Simulation summary

compound; symmetry; theory; result
C14H14Mn2N2O16P2; P-1; r²SCAN+rVV10; hole mass 6° off the (010) normal 31 m₀
Cs2LaYSe4; P2/m; r²SCAN+rVV10; "hole effective mass at 4° from the a axis 0.62 m₀; mh* along b 0.80 m₀; hole effective mass at 4° from the normal to the ab plane 3.7 m₀"
NdBO3; Pnma; r2SCAN; "mh* along b 0.79 m₀; hole effective mass along [001] 0.96 m₀; hole effective mass along a 22 m₀"
ordered K0.5Li1.5ThSe3; C2/m; r²SCAN+rVV10; "mh* along b 1.1 m₀; hole effective mass along [001] 1.5 m₀; hole effective mass along a* 15 m₀"